Crystal; Symmetry; System; experiment; Theory; Remark; Result
MgCdHg₃ZnTe₆; P1, triclinic; -; -; DFT-r2SCAN; -; "a-axis length 7.514 Å; lattice constant b 7.906 Å; lattice parameter c 7.909 Å; density ρ 6.402 g/cm^3; average nearest-neighbour interatomic distance 2.749 Å; smallest first-neighbour distance of magnesium 2.776 Å"
AlVAs₂Br₂; I4̄m2, tetragonal; under biaxial strain of +1% in the (001) plane; -; DFT-PBEsol; doubtful; "a-axis length 5.019 Å; lattice parameter c 10.63 Å; density ρ 4.804 g/cm^3; average nearest-neighbour interatomic distance 2.512 Å; smallest first-neighbour distance of vanadium 2.512 Å; distance from V to its farthest first-shell neighbor 2.556 Å"
KNaAl₂Te₄; I422, tetragonal; -3% uniaxial deformation along [001]; -; DFT-PBEsol; -; "a-axis length 8.374 Å; lattice parameter c 6.638 Å; density ρ 4.470 g/cm^3; average nearest-neighbour interatomic distance 2.806 Å; smallest first-neighbour distance of tellurium 2.636 Å; distance from Te to its farthest first-shell neighbor 2.636 Å"
Tl₃Al; P6̄m2, hexagonal; -; -; DFT-PBE; -; "a-axis length 3.433 Å; lattice parameter c 11.00 Å; density ρ 9.465 g/cm^3; average nearest-neighbour interatomic distance 3.206 Å; smallest first-neighbour distance of thallium 3.130 Å; distance from Tl to its farthest first-shell neighbor 3.661 Å"
BiNiTiO₅; P1̄, triclinic; -; -; PBE+U; -; "a-axis length 5.210 Å; lattice constant b 6.982 Å; lattice parameter c 7.082 Å"
BaSrTi2O6; Fm-3m; +1% biaxial strain in the (111) plane; -; DFT-PBE; -; "a-axis length 8.018 Å; density ρ 5.371 g/cm^3; average nearest-neighbour interatomic distance 2.168 Å; smallest first-neighbour distance of barium 2.820 Å; distance from Ba to its farthest first-shell neighbor 2.849 Å; strain component in the direction normal to (111) -0.538 %"
MnFePt₂Ni₄; C2/m, monoclinic; +1.5% uniaxial deformation along [001]; -; DFT-PBE; -; "a-axis length 8.978 Å; lattice constant b 5.315 Å; lattice parameter c 5.292 Å; density ρ 11.97 g/cm^3; average nearest-neighbour interatomic distance 2.608 Å; smallest first-neighbour distance of iron 2.608 Å"
rock-salt GeSe; Fm-3m; -; "a = 5.73 Å (high-temperature cubic B1); GeSe (orthorhombic, Pnma): density = 5.6 g/cm³ (298 K)"; DFT-r2SCAN; -; "a-axis length 5.615 Å; density ρ 5.687 g/cm^3; average nearest-neighbour interatomic distance 2.808 Å"
fluorite-type CoSi₂; Fm3̄m, cubic; at a pressure of 3 GPa; "CoSi2 (cubic, Fm-3m) at ambient pressure: density = 4.95 g/cm³; CoSi2 (fluorite, Fm-3m) at ambient pressure: a = 5.36 Å (298 K)"; DFT-PBEsol; -; "a-axis length 5.285 Å; density ρ 5.180 g/cm^3; average nearest-neighbour interatomic distance 2.288 Å; smallest first-neighbour distance of silicon 2.288 Å; distance from Si to its farthest first-shell neighbor 2.288 Å; ΔV/V -1.483 %"
La₂FeScO₆; P4/mmm, tetragonal; -; -; DFT-PBEsol; -; "a-axis length 3.939 Å; lattice parameter c 7.748 Å; density ρ 6.557 g/cm^3; average nearest-neighbour interatomic distance 2.080 Å"
ordered MoSe₁.₅Te₀.₅; P3m1, trigonal; +2.4% uniaxial deformation along [112̄0]; -; PBE+D3(BJ); -; "a-axis length 3.339 Å; lattice parameter c 12.91 Å; density ρ 7.310 g/cm^3; average nearest-neighbour interatomic distance 2.557 Å; smallest first-neighbour distance of molybdenum 2.523 Å; distance from Mo to its farthest first-shell neighbor 2.712 Å"
Ga₂NP; P3m1, trigonal; -; -; DFT-PBE; -; "a-axis length 3.555 Å; lattice parameter c 5.900 Å; density ρ 4.744 g/cm^3; average nearest-neighbour interatomic distance 2.090 Å; smallest first-neighbour distance of nitrogen 1.978 Å; distance from N to its farthest first-shell neighbor 2.126 Å"